Relaxed structures from a DFT study of the reaction N-Ta(NH2)2(NMe2)2* + NH3 → N-Ta(NH2)3(NMe2)* + HNMe2 (co-reactant's ligand exchange; following N-H* + Ta(NMe2)5 → N-Ta(NMe2)4* + HNMe2 and then N-Ta(NMe2)4* + NH3 → N-Ta(NH2)(NMe2)3* + HNMe2 and then N-Ta(NH2)(NMe2)3* + NH3 → N-Ta(NH2)2(NMe2)2* + HNMe2; the grafted Ta is bonded to one NH of the surface) on β-Si3N4(0001) with 6.0 NH2 and 6.0 NH per nm²

They can include metastable forms, forms that only their symmetry keeps from distorting, and reference structures, such as a clean host or a free molecule. Many lattices were held, and may come from another functional. Learned potentials proposed many of the starting structures, and made any amorphous part.

A slab (4 C, 60 H, 73 N, 45 Si and 1 Ta atoms), relaxed in r2SCAN+rVV10 with the first 60 atoms held:
183
Lattice="13.1581 0 0 -6.5791 11.3953 0 0 0 27.5" pbc="T T F"
H 10.907 0.976 6
H 6.859 1.361 6
H 1.971 1.461 6
H 4.328 4.775 6
H 0.28 5.159 6
H 8.55 5.26 6
H -2.251 8.573 6
H 6.859 8.958 6
H 1.971 9.058 6
H 4.546 1.866 6.36
H -0.657 2.727 6.36
H 9.268 3.005 6.359
H -2.033 5.664 6.36
H 5.922 6.525 6.36
H 2.69 6.803 6.359
H 4.546 9.463 6.36
H -0.657 10.323 6.36
H -3.89 10.602 6.359
N 8.772 0 7.197
Si 10.487 0.212 7.197
Si 7.731 1.378 7.197
Si 1.52 2.207 7.197
N -0.203 2.392 7.197
N 4.609 2.426 7.197
N 8.752 2.779 7.197
N 2.193 3.798 7.197
Si 3.908 4.011 7.197
Si 1.152 5.177 7.197
Si 8.099 6.006 7.197
N -1.97 6.225 7.197
N 6.376 6.19 7.197
N 2.173 6.577 7.197
N -4.386 7.597 7.197
Si -2.672 7.809 7.197
Si 7.731 8.975 7.197
Si 1.52 9.804 7.197
N -0.203 9.989 7.197
N 4.609 10.023 7.197
N -4.406 10.375 7.197
N 4.386 0 8.649
N 10.985 1.02 8.649
N 1.97 1.372 8.649
N 6.782 1.406 8.649
Si 5.059 1.591 8.649
Si -1.152 2.42 8.649
Si 9.251 3.586 8.649
N -2.193 3.798 8.649
N 4.406 4.818 8.649
N 0.203 5.205 8.649
N 8.549 5.171 8.649
Si -1.52 5.39 8.649
Si 5.427 6.218 8.649
Si 2.672 7.384 8.649
N 4.386 7.597 8.649
N -2.173 8.617 8.649
N 1.97 8.969 8.649
N 6.782 9.003 8.649
Si 5.059 9.188 8.649
Si -1.152 10.017 8.649
Si -3.908 11.183 8.649
Si 10.491 0.2 10.103
Si 7.737 1.391 10.106
Si 1.503 2.208 10.101
N -0.22 2.388 10.095
N 4.618 2.413 10.095
N 8.762 2.791 10.09
N 2.193 3.798 10.131
Si 3.914 3.996 10.1
Si 1.161 5.189 10.099
Si 8.085 6.006 10.101
N -1.962 6.213 10.092
N 6.359 6.19 10.095
N 2.183 6.591 10.096
N 8.769 7.598 10.13
Si -2.668 7.797 10.099
Si 7.737 8.988 10.101
Si 1.506 9.804 10.106
N -0.219 9.987 10.095
N 4.615 10.008 10.096
N -4.4 10.39 10.094
N 2.192 11.393 10.129
Si 9.252 3.601 11.549
Si -1.503 5.38 11.549
Si -1.174 10.01 11.546
N 4.383 0.006 11.639
N 10.988 0.995 11.559
N 1.947 1.376 11.556
N 6.8 1.427 11.561
Si 5.085 1.59 11.557
Si -1.166 2.399 11.558
N -2.187 3.796 11.637
N 4.409 4.801 11.556
N 0.218 5.224 11.55
N 8.535 5.176 11.553
Si 5.417 6.205 11.556
Si 2.666 7.401 11.557
N -2.176 8.602 11.553
N 1.942 8.97 11.569
N 6.795 9.02 11.557
Si 5.073 9.184 11.557
Si -3.911 11.203 11.551
N 4.385 7.596 11.653
N -0.162 2.412 12.94
N 4.55 2.448 12.936
N 8.767 2.729 12.922
N -2.016 6.244 12.929
N 6.424 6.22 12.936
N -0.177 10.02 12.924
N 4.546 10.047 12.935
N -4.391 10.319 12.933
Si 10.461 0.231 13.029
Si 7.728 1.382 13.044
Si 1.53 2.207 13.017
Si 3.894 4.02 13.014
Si 1.138 5.155 13.013
Si 8.119 6 13.019
N 2.186 6.517 12.95
Si -2.681 7.813 13.01
Si 7.734 8.96 13.013
Si 1.512 9.818 13.029
N 2.189 3.797 13.178
N -4.384 7.594 13.183
N 2.178 11.391 13.171
H 4.121 1.815 13.613
H 9.496 2.71 13.634
H -0.513 3.076 13.631
H -2.426 5.61 13.617
H 2.979 6.397 13.587
H 6.086 6.898 13.62
H 4.184 9.414 13.644
H -3.643 10.296 13.625
H -0.598 10.533 13.691
H 1.786 7.915 14.243
N 10.891 1.107 14.444
N 2.098 1.374 14.425
N 4.33 4.937 14.417
N 0.132 5.079 14.411
N 8.673 5.169 14.427
N -2.196 8.668 14.447
N 6.737 8.918 14.421
N 6.859 1.496 14.51
H 6.055 2.109 14.512
H 5.314 5.133 14.547
N 1.884 8.918 14.473
H 1.767 0.427 14.556
H 11.869 1.294 14.612
H 8.354 4.219 14.573
H -0.513 5.842 14.57
H -1.19 8.683 14.581
H 6.105 9.697 14.553
H 6.69 0.651 15.051
H 10.413 0.752 15.27
H 2.018 1.911 15.28
H 3.909 4.602 15.275
H 0.635 4.849 15.257
H 8.614 5.71 15.28
H -2.634 8.266 15.27
H 7.231 8.701 15.277
H 4.393 8.576 15.597
H -1.046 10.131 16.105
Ta 1.573 9.371 16.368
N -0.134 10.497 16.364
H 8.492 0.663 16.634
H 1.795 6.408 16.661
C 4.487 8.626 16.681
N 2.375 11.173 16.816
H 5.063 9.535 16.936
H 5.085 7.759 17.002
H -0.27 11.306 16.958
H 0.179 5.844 17.15
N 0.455 7.928 17.264
N 3.184 8.609 17.31
C 0.975 6.572 17.364
H 3.154 11.308 17.448
H -1.516 7.335 17.742
C -0.735 8.034 18.086
H -1.132 9.048 18.061
H 1.349 6.353 18.378
C 3.289 8.49 18.746
H 3.847 7.585 19.031
H -0.523 7.774 19.136
H 2.295 8.443 19.2
H 3.822 9.348 19.191

A slab (4 C, 63 H, 74 N, 45 Si and 1 Ta atoms), relaxed in r2SCAN+rVV10 with the first 60 atoms held:
187
Lattice="13.1581 0 0 -6.5791 11.3953 0 0 0 27.5" pbc="T T F"
H 10.907 0.976 6
H 6.859 1.361 6
H 1.971 1.461 6
H 4.328 4.775 6
H 0.28 5.159 6
H 8.55 5.26 6
H -2.251 8.573 6
H 6.859 8.958 6
H 1.971 9.058 6
H 4.546 1.866 6.36
H -0.657 2.727 6.36
H 9.268 3.005 6.359
H -2.033 5.664 6.36
H 5.922 6.525 6.36
H 2.69 6.803 6.359
H 4.546 9.463 6.36
H -0.657 10.323 6.36
H -3.89 10.602 6.359
N 8.772 0 7.197
Si 10.487 0.212 7.197
Si 7.731 1.378 7.197
Si 1.52 2.207 7.197
N -0.203 2.392 7.197
N 4.609 2.426 7.197
N 8.752 2.779 7.197
N 2.193 3.798 7.197
Si 3.908 4.011 7.197
Si 1.152 5.177 7.197
Si 8.099 6.006 7.197
N -1.97 6.225 7.197
N 6.376 6.19 7.197
N 2.173 6.577 7.197
N -4.386 7.597 7.197
Si -2.672 7.809 7.197
Si 7.731 8.975 7.197
Si 1.52 9.804 7.197
N -0.203 9.989 7.197
N 4.609 10.023 7.197
N -4.406 10.375 7.197
N 4.386 0 8.649
N 10.985 1.02 8.649
N 1.97 1.372 8.649
N 6.782 1.406 8.649
Si 5.059 1.591 8.649
Si -1.152 2.42 8.649
Si 9.251 3.586 8.649
N -2.193 3.798 8.649
N 4.406 4.818 8.649
N 0.203 5.205 8.649
N 8.549 5.171 8.649
Si -1.52 5.39 8.649
Si 5.427 6.218 8.649
Si 2.672 7.384 8.649
N 4.386 7.597 8.649
N -2.173 8.617 8.649
N 1.97 8.969 8.649
N 6.782 9.003 8.649
Si 5.059 9.188 8.649
Si -1.152 10.017 8.649
Si -3.908 11.183 8.649
Si 10.492 0.199 10.1
Si 7.741 1.388 10.099
Si 1.505 2.21 10.1
N -0.219 2.393 10.094
N 4.616 2.414 10.091
N 8.761 2.792 10.094
N 2.192 3.801 10.13
Si 3.913 3.998 10.1
Si 1.158 5.192 10.101
Si 8.085 6.006 10.102
N -1.963 6.211 10.095
N 6.36 6.191 10.095
N 2.181 6.594 10.098
N -4.387 7.597 10.132
Si -2.665 7.796 10.1
Si 7.736 8.987 10.101
Si 1.507 9.801 10.113
N -0.218 9.985 10.093
N 4.613 10.006 10.097
N -4.402 10.388 10.091
N 2.194 11.392 10.129
N 10.992 0.999 11.55
N 6.796 1.422 11.549
Si 5.078 1.583 11.548
Si -1.166 10.006 11.549
Si -3.911 11.201 11.548
N 4.385 0 11.633
N 1.953 1.377 11.55
Si -1.163 2.406 11.557
Si 9.247 3.601 11.557
N -2.192 3.799 11.648
N 4.415 4.797 11.554
N 0.217 5.224 11.557
N 8.529 5.175 11.556
Si -1.505 5.387 11.559
Si 5.415 6.205 11.555
Si 2.664 7.402 11.563
N -2.167 8.599 11.552
N 1.939 8.97 11.584
N 6.791 9.019 11.556
Si 5.07 9.183 11.56
N 4.384 7.595 11.652
N -0.153 2.421 12.933
N 4.568 2.439 12.931
N 8.754 2.727 12.938
N 6.419 6.221 12.939
N -2.019 6.255 12.942
N -0.173 10.043 12.935
N 4.554 10.048 12.943
N -4.399 10.326 12.929
Si 10.472 0.234 13.018
Si 7.725 1.365 13.011
Si 1.539 2.206 13.013
Si 3.905 4.008 13.01
Si 1.149 5.15 13.014
Si 8.115 6.009 13.017
N 2.189 6.516 12.953
Si -2.687 7.829 13.014
Si 7.728 8.969 13.011
Si 1.519 9.817 13.055
N 8.768 0.002 13.163
N 2.202 3.793 13.17
N 8.767 7.6 13.177
H 4.154 1.808 13.618
H 9.521 2.655 13.612
H -0.493 3.088 13.627
H -2.448 5.623 13.619
H 2.978 6.413 13.594
H 6.079 6.899 13.621
H -3.635 10.267 13.605
H -0.512 10.757 13.581
H 4.204 9.423 13.667
H 1.71 7.959 14.328
N 10.893 1.15 14.408
N 6.726 1.293 14.42
N 2.105 1.371 14.419
N 4.352 4.898 14.418
N 0.146 5.074 14.417
N 8.678 5.18 14.423
N -2.26 8.759 14.406
N 6.742 8.926 14.433
H 1.794 0.416 14.539
H 8.394 4.217 14.545
H -0.533 5.818 14.509
H -1.283 8.991 14.524
N 1.876 8.956 14.526
H 11.871 1.347 14.566
H 6.081 2.056 14.578
H 5.332 5.109 14.551
H 6.1 9.696 14.573
H 10.428 0.77 15.232
H 7.235 1.04 15.259
H 2.01 1.901 15.276
H 3.913 4.586 15.274
H 0.681 4.983 15.273
H 8.615 5.705 15.285
H -2.668 8.441 15.275
H 7.267 8.733 15.277
H 3.49 6.994 15.759
H 5.146 7.607 15.763
H -0.299 10.604 15.789
H -0.582 7.59 16.006
C 4.268 7.414 16.397
Ta 1.955 9.279 16.495
N 0.183 10.276 16.62
N 2.845 11.13 16.746
H -0.409 6.092 16.939
C -0.213 7.175 16.943
H 8.903 0.575 16.968
H 3.805 11.254 17.043
H 4.545 6.636 17.13
N 1.2 7.453 17.122
N 3.809 8.629 17.05
H -0.213 10.77 17.41
H 5.746 9.337 17.52
H -0.828 7.608 17.758
H 1.627 5.577 18.001
C 4.782 9.09 18.001
C 1.7 6.656 18.216
H 2.744 6.891 18.428
H 4.437 9.986 18.526
H 5.009 8.319 18.761
N 1.625 9.602 18.898
H 1.118 6.812 19.148
H 1.656 10.586 19.143
H 0.734 9.214 19.193
H 2.354 9.129 19.421

A slab (4 C, 63 H, 74 N, 45 Si and 1 Ta atoms), relaxed in r2SCAN+rVV10 with the first 60 atoms held:
187
Lattice="13.1581 0 0 -6.5791 11.3953 0 0 0 27.5" pbc="T T F"
H 10.907 0.976 6
H 6.859 1.361 6
H 1.971 1.461 6
H 4.328 4.775 6
H 0.28 5.159 6
H 8.55 5.26 6
H -2.251 8.573 6
H 6.859 8.958 6
H 1.971 9.058 6
H 4.546 1.866 6.36
H -0.657 2.727 6.36
H 9.268 3.005 6.359
H -2.033 5.664 6.36
H 5.922 6.525 6.36
H 2.69 6.803 6.359
H 4.546 9.463 6.36
H -0.657 10.323 6.36
H -3.89 10.602 6.359
N 8.772 0 7.197
Si 10.487 0.212 7.197
Si 7.731 1.378 7.197
Si 1.52 2.207 7.197
N -0.203 2.392 7.197
N 4.609 2.426 7.197
N 8.752 2.779 7.197
N 2.193 3.798 7.197
Si 3.908 4.011 7.197
Si 1.152 5.177 7.197
Si 8.099 6.006 7.197
N -1.97 6.225 7.197
N 6.376 6.19 7.197
N 2.173 6.577 7.197
N -4.386 7.597 7.197
Si -2.672 7.809 7.197
Si 7.731 8.975 7.197
Si 1.52 9.804 7.197
N -0.203 9.989 7.197
N 4.609 10.023 7.197
N -4.406 10.375 7.197
N 4.386 0 8.649
N 10.985 1.02 8.649
N 1.97 1.372 8.649
N 6.782 1.406 8.649
Si 5.059 1.591 8.649
Si -1.152 2.42 8.649
Si 9.251 3.586 8.649
N -2.193 3.798 8.649
N 4.406 4.818 8.649
N 0.203 5.205 8.649
N 8.549 5.171 8.649
Si -1.52 5.39 8.649
Si 5.427 6.218 8.649
Si 2.672 7.384 8.649
N 4.386 7.597 8.649
N -2.173 8.617 8.649
N 1.97 8.969 8.649
N 6.782 9.003 8.649
Si 5.059 9.188 8.649
Si -1.152 10.017 8.649
Si -3.908 11.183 8.649
Si 10.49 0.197 10.096
Si 7.741 1.387 10.1
Si 1.507 2.212 10.097
N -0.217 2.392 10.089
N 4.618 2.415 10.092
N 8.761 2.791 10.093
N 2.193 3.803 10.128
Si 3.913 3.998 10.1
Si 1.159 5.194 10.098
Si 8.083 6.007 10.102
N -1.966 6.211 10.093
N 6.357 6.193 10.098
N 2.178 6.599 10.104
N 8.77 7.597 10.131
Si -2.666 7.798 10.098
Si 7.735 8.987 10.1
Si 1.509 9.797 10.123
N -0.215 9.983 10.095
N 4.608 10.002 10.097
N -4.4 10.386 10.089
N 2.193 11.389 10.13
N 10.989 0.999 11.54
N 1.968 1.376 11.54
Si 5.081 1.584 11.548
Si -1.161 2.401 11.549
N 0.211 5.22 11.545
N -2.167 8.603 11.547
Si -3.902 11.2 11.54
N 4.392 0 11.633
N 6.798 1.422 11.551
Si 9.247 3.6 11.556
N -2.191 3.798 11.649
N 4.411 4.799 11.556
N 8.528 5.174 11.556
Si -1.509 5.387 11.555
Si 5.41 6.208 11.559
Si 2.648 7.4 11.581
N 1.936 8.973 11.607
N 6.784 9.017 11.552
Si 5.062 9.181 11.562
Si -1.158 10.006 11.553
N 4.372 7.592 11.667
N -0.144 2.396 12.916
N 4.57 2.442 12.932
N 8.758 2.728 12.939
N 6.415 6.223 12.944
N -2.027 6.261 12.94
N -0.172 10.035 12.948
N 4.553 10.052 12.944
N -4.399 10.332 12.918
Si 10.473 0.239 13.01
Si 7.727 1.367 13.015
Si 1.546 2.193 13.005
Si 3.904 4.009 13.01
Si 1.134 5.126 13.003
Si 8.111 6.013 13.015
N 2.149 6.513 12.97
Si -2.695 7.839 13.005
Si 7.727 8.977 13.002
Si 1.521 9.814 13.096
N 8.771 0.005 13.174
N 2.203 3.784 13.168
N 8.761 7.604 13.166
H 4.156 1.808 13.616
H 9.534 2.647 13.602
H -0.474 3.086 13.595
H -2.505 5.631 13.589
H 2.931 6.421 13.623
H 6.081 6.911 13.621
H -3.64 10.273 13.6
H -0.523 10.738 13.599
H 4.198 9.43 13.669
N 0.071 4.948 14.344
N 10.913 1.179 14.376
N 6.722 1.311 14.42
N 2.111 1.371 14.419
N 4.346 4.904 14.422
N 8.691 5.187 14.419
H -0.68 5.612 14.443
N -2.296 8.787 14.394
N 6.756 8.952 14.43
H 11.895 1.371 14.513
H 8.415 4.22 14.534
H 5.328 5.127 14.532
H 1.607 8.028 14.474
H -1.323 9.017 14.544
H 1.795 0.421 14.559
H 6.073 2.076 14.552
N 1.871 9.01 14.615
H 6.106 9.719 14.555
H 10.458 0.818 15.212
H 0.489 4.708 15.229
H 7.227 1.093 15.271
H 2.038 1.916 15.268
H 3.953 4.543 15.282
H 8.601 5.709 15.282
H -2.725 8.463 15.25
H 7.299 8.798 15.271
H -0.456 7.246 15.456
H 3.767 7.298 15.511
H -0.298 10.753 15.838
H 5.378 7.833 15.97
H 2.061 5.833 16.052
C 4.386 7.578 16.363
C -0.433 7.22 16.544
Ta 2.013 9.519 16.601
N 0.194 10.422 16.662
N 2.922 11.301 16.699
H 9.002 0.758 16.916
H -0.911 6.289 16.884
H -0.998 8.077 16.911
C 1.681 6.08 17.047
H 4.504 6.686 17.002
N 0.94 7.339 17.033
H 3.88 11.376 17.018
N 3.81 8.693 17.095
H 1.052 5.251 17.402
H -0.309 10.741 17.48
H 2.532 6.182 17.721
H 5.682 9.234 17.897
H 0.913 7.713 17.994
C 4.648 9.029 18.221
N 1.576 9.333 18.675
H 4.271 9.91 18.744
H 4.71 8.201 18.95
H 0.922 9.96 19.128
H 2.316 9.133 19.336

A slab (4 C, 63 H, 74 N, 45 Si and 1 Ta atoms), relaxed in r2SCAN+rVV10 with the first 60 atoms held:
187
Lattice="13.1581 0 0 -6.5791 11.3953 0 0 0 27.5" pbc="T T F"
H 10.907 0.976 6
H 6.859 1.361 6
H 1.971 1.461 6
H 4.328 4.775 6
H 0.28 5.159 6
H 8.55 5.26 6
H -2.251 8.573 6
H 6.859 8.958 6
H 1.971 9.058 6
H 4.546 1.866 6.36
H -0.657 2.727 6.36
H 9.268 3.005 6.359
H -2.033 5.664 6.36
H 5.922 6.525 6.36
H 2.69 6.803 6.359
H 4.546 9.463 6.36
H -0.657 10.323 6.36
H -3.89 10.602 6.359
N 8.772 0 7.197
Si 10.487 0.212 7.197
Si 7.731 1.378 7.197
Si 1.52 2.207 7.197
N -0.203 2.392 7.197
N 4.609 2.426 7.197
N 8.752 2.779 7.197
N 2.193 3.798 7.197
Si 3.908 4.011 7.197
Si 1.152 5.177 7.197
Si 8.099 6.006 7.197
N -1.97 6.225 7.197
N 6.376 6.19 7.197
N 2.173 6.577 7.197
N -4.386 7.597 7.197
Si -2.672 7.809 7.197
Si 7.731 8.975 7.197
Si 1.52 9.804 7.197
N -0.203 9.989 7.197
N 4.609 10.023 7.197
N -4.406 10.375 7.197
N 4.386 0 8.649
N 10.985 1.02 8.649
N 1.97 1.372 8.649
N 6.782 1.406 8.649
Si 5.059 1.591 8.649
Si -1.152 2.42 8.649
Si 9.251 3.586 8.649
N -2.193 3.798 8.649
N 4.406 4.818 8.649
N 0.203 5.205 8.649
N 8.549 5.171 8.649
Si -1.52 5.39 8.649
Si 5.427 6.218 8.649
Si 2.672 7.384 8.649
N 4.386 7.597 8.649
N -2.173 8.617 8.649
N 1.97 8.969 8.649
N 6.782 9.003 8.649
Si 5.059 9.188 8.649
Si -1.152 10.017 8.649
Si -3.908 11.183 8.649
Si 10.493 0.2 10.101
Si 7.74 1.388 10.102
Si 1.506 2.208 10.101
N -0.217 2.394 10.091
N 4.619 2.413 10.096
N 8.759 2.792 10.094
N 2.195 3.798 10.132
Si 3.915 3.997 10.1
Si 1.16 5.189 10.097
Si 8.087 6.005 10.104
N -1.965 6.213 10.093
N 6.361 6.191 10.095
N 2.183 6.589 10.091
N 8.77 7.597 10.137
Si -2.665 7.8 10.104
Si 7.736 8.987 10.102
Si 1.505 9.801 10.112
N -0.22 9.988 10.094
N 4.617 10.008 10.094
N -4.401 10.388 10.093
N 2.195 11.393 10.135
N 0.212 5.218 11.546
Si 2.664 7.403 11.549
N 4.385 0 11.642
N 11 1 11.552
N 1.952 1.372 11.553
N 6.798 1.42 11.556
Si 5.081 1.583 11.556
Si -1.162 2.412 11.551
Si 9.244 3.597 11.56
N 10.963 3.799 11.645
N 4.42 4.798 11.556
N 8.526 5.172 11.561
Si -1.508 5.387 11.553
Si 5.419 6.207 11.554
N 4.385 7.593 11.65
N -2.171 8.601 11.558
N 1.942 8.968 11.569
N 6.79 9.02 11.558
Si 5.068 9.182 11.555
Si -1.16 10.006 11.558
Si -3.909 11.197 11.552
N -0.147 2.446 12.923
N 4.569 2.446 12.941
N 8.759 2.713 12.938
N 6.421 6.224 12.942
N -2.021 6.252 12.935
N 2.198 6.488 12.917
N -0.162 10.028 12.934
N 4.54 10.035 12.938
N -4.398 10.321 12.938
Si 10.482 0.229 13.016
Si 7.723 1.352 13.023
Si 1.541 2.205 13.013
Si 3.9 4.013 13.007
Si 1.145 5.143 13
Si 8.119 6.008 13.024
Si -2.677 7.828 13.025
Si 7.727 8.963 13.013
Si 1.526 9.785 13.068
N 2.202 3.79 13.172
N -4.389 7.6 13.193
N 2.197 11.386 13.186
H 4.149 1.812 13.622
H 9.518 2.659 13.622
H -0.472 3.14 13.6
H -2.432 5.618 13.622
H 2.974 6.4 13.571
H 6.083 6.904 13.623
H 4.056 9.412 13.586
H -3.629 10.262 13.609
H -0.521 10.67 13.641
H 1.788 7.912 14.229
N 10.982 1.134 14.396
N 6.723 1.293 14.428
N 2.095 1.374 14.424
H 11.956 1.41 14.388
N 4.35 4.907 14.441
N 0.145 5.074 14.4
N 8.676 5.171 14.425
N -2.244 8.726 14.435
N 6.709 8.955 14.433
H 1.798 0.414 14.538
H 5.349 5.066 14.527
H -0.515 5.834 14.506
N 1.968 8.897 14.458
H 6.107 9.773 14.481
H 6.062 2.044 14.57
H 8.395 4.208 14.553
H -1.269 8.929 14.618
H 0.687 4.973 15.249
H 10.734 0.687 15.273
H 7.189 1.025 15.286
H 1.979 1.899 15.282
H 3.999 4.445 15.275
H 8.642 5.695 15.289
H -2.716 8.429 15.279
H 7.262 8.878 15.281
H 2.348 11.363 15.308
H 4.696 8.255 15.365
H 3.851 6.879 15.495
N 4.041 7.763 15.977
N 2.515 10.923 16.209
H -0.706 7.208 16.381
Ta 2.032 8.978 16.523
H 4.565 7.525 16.815
H -0.145 10.528 16.828
H 9.225 0.227 16.932
H -0.235 5.629 17.02
N 0.191 9.597 17.028
N 1.28 7.112 17.084
C -0.112 6.714 17.153
H 2.121 5.179 17.371
H -0.546 9.043 17.441
H 4.91 9.844 17.397
C 2.065 6.17 17.86
H 3.082 6.531 18.021
H -0.558 6.946 18.14
N 3.106 9.182 18.241
C 4.411 9.778 18.368
H 4.356 10.807 18.767
H 1.623 5.999 18.857
H 5.058 9.21 19.058
H 1.476 8.598 19.425
C 2.442 9.095 19.526
H 2.261 10.092 19.962
H 3.049 8.528 20.251

A slab (4 C, 63 H, 74 N, 45 Si and 1 Ta atoms), relaxed in r2SCAN+rVV10 with the first 60 atoms held:
187
Lattice="13.1581 0 0 -6.5791 11.3953 0 0 0 27.5" pbc="T T F"
H 10.907 0.976 6
H 6.859 1.361 6
H 1.971 1.461 6
H 4.328 4.775 6
H 0.28 5.159 6
H 8.55 5.26 6
H -2.251 8.573 6
H 6.859 8.958 6
H 1.971 9.058 6
H 4.546 1.866 6.36
H -0.657 2.727 6.36
H 9.268 3.005 6.359
H -2.033 5.664 6.36
H 5.922 6.525 6.36
H 2.69 6.803 6.359
H 4.546 9.463 6.36
H -0.657 10.323 6.36
H -3.89 10.602 6.359
N 8.772 0 7.197
Si 10.487 0.212 7.197
Si 7.731 1.378 7.197
Si 1.52 2.207 7.197
N -0.203 2.392 7.197
N 4.609 2.426 7.197
N 8.752 2.779 7.197
N 2.193 3.798 7.197
Si 3.908 4.011 7.197
Si 1.152 5.177 7.197
Si 8.099 6.006 7.197
N -1.97 6.225 7.197
N 6.376 6.19 7.197
N 2.173 6.577 7.197
N -4.386 7.597 7.197
Si -2.672 7.809 7.197
Si 7.731 8.975 7.197
Si 1.52 9.804 7.197
N -0.203 9.989 7.197
N 4.609 10.023 7.197
N -4.406 10.375 7.197
N 4.386 0 8.649
N 10.985 1.02 8.649
N 1.97 1.372 8.649
N 6.782 1.406 8.649
Si 5.059 1.591 8.649
Si -1.152 2.42 8.649
Si 9.251 3.586 8.649
N -2.193 3.798 8.649
N 4.406 4.818 8.649
N 0.203 5.205 8.649
N 8.549 5.171 8.649
Si -1.52 5.39 8.649
Si 5.427 6.218 8.649
Si 2.672 7.384 8.649
N 4.386 7.597 8.649
N -2.173 8.617 8.649
N 1.97 8.969 8.649
N 6.782 9.003 8.649
Si 5.059 9.188 8.649
Si -1.152 10.017 8.649
Si -3.908 11.183 8.649
Si 10.488 0.196 10.096
Si 7.74 1.388 10.099
Si 1.509 2.21 10.1
N -0.216 2.394 10.092
N 4.614 2.413 10.091
N 8.76 2.792 10.093
N 2.192 3.802 10.132
Si 3.913 3.998 10.1
Si 1.158 5.194 10.102
Si 8.084 6.008 10.101
N -1.964 6.209 10.095
N 6.358 6.19 10.097
N 2.179 6.596 10.098
N -4.387 7.598 10.132
Si -2.665 7.797 10.102
Si 7.736 8.988 10.102
Si 1.507 9.8 10.115
N -0.218 9.983 10.093
N 4.615 10.007 10.097
N -4.4 10.389 10.093
N 2.191 11.392 10.123
N 10.985 1 11.543
N 6.795 1.427 11.548
Si 5.079 1.582 11.547
Si -1.169 2.401 11.543
N 1.957 1.379 11.552
Si 9.241 3.601 11.555
N 10.963 3.794 11.648
N 4.411 4.796 11.557
N 0.215 5.224 11.559
N 8.529 5.176 11.556
Si -1.507 5.38 11.554
Si 5.412 6.205 11.558
Si 2.662 7.409 11.561
N -2.161 8.593 11.557
N 1.946 8.978 11.584
N 6.793 9.022 11.558
Si 5.071 9.185 11.562
Si -1.158 10.001 11.554
Si -3.906 11.2 11.55
N -2.19 11.392 11.636
N 4.384 7.596 11.654
N -0.152 2.397 12.917
N 4.559 2.44 12.926
N 8.747 2.734 12.94
N -2.036 6.234 12.943
N 6.416 6.221 12.942
N 2.182 6.515 12.94
N -0.161 10.029 12.936
N 4.558 10.052 12.944
N -4.394 10.327 12.933
Si 10.471 0.234 13.01
Si 7.72 1.367 13.014
Si 1.54 2.2 13.018
Si 3.9 4.009 13.014
Si 1.154 5.153 13.019
Si 8.11 6.013 13.015
Si -2.681 7.823 13.019
Si 7.729 8.97 13.015
Si 1.535 9.817 13.073
N 8.77 0.014 13.155
N 2.193 3.789 13.184
N -4.388 7.601 13.176
H 4.168 1.804 13.621
H 9.509 2.676 13.618
H -2.543 5.608 13.575
H 2.958 6.434 13.599
H 6.08 6.905 13.622
H -3.634 10.28 13.614
H -0.521 10.717 13.596
H -0.612 2.867 13.687
H 4.169 9.432 13.655
H 1.727 8.011 14.343
N 10.916 1.14 14.413
N 6.716 1.295 14.414
N 2.078 1.376 14.433
N 4.344 4.895 14.42
N 8.684 5.181 14.42
H -0.677 5.704 14.362
N -2.238 8.711 14.43
N 6.744 8.914 14.431
H 8.378 4.225 14.545
N 0.226 5.249 14.48
N 1.942 8.993 14.535
H 1.782 0.421 14.584
H 11.905 1.158 14.628
H 6.072 2.052 14.592
H 5.321 5.114 14.565
H -1.255 8.866 14.613
H 6.059 9.645 14.573
H 0.131 4.405 15.028
H 10.381 0.785 15.207
H 7.17 0.964 15.257
H 2.097 1.915 15.287
H 3.885 4.616 15.275
H 8.601 5.712 15.278
H -2.708 8.405 15.273
H 7.25 8.711 15.283
H 3.733 7.245 15.387
H -0.467 10.498 15.651
H 0.874 6.64 15.763
H 5.332 7.538 16.06
C 4.267 7.441 16.316
N -0.007 10.127 16.476
N 1.091 7.194 16.608
Ta 1.909 9.427 16.558
N 2.672 11.285 16.711
H 8.7 0.72 16.881
H 4.176 6.541 16.958
N 3.752 8.617 16.975
H 10.182 0.028 17.089
H 0.217 7.293 17.119
H 1.689 6.607 17.183
H -0.637 10.252 17.259
H 5.575 9.335 17.763
C 4.587 8.977 18.099
N 1.533 9.183 18.594
H 4.112 9.759 18.696
H 4.777 8.118 18.766
H 0.692 11.094 18.833
H 2.531 7.367 18.913
C 1.798 8.018 19.397
C 0.758 10.138 19.355
H 0.893 7.415 19.611
H -0.275 9.795 19.564
H 1.225 10.325 20.336
H 2.215 8.297 20.379
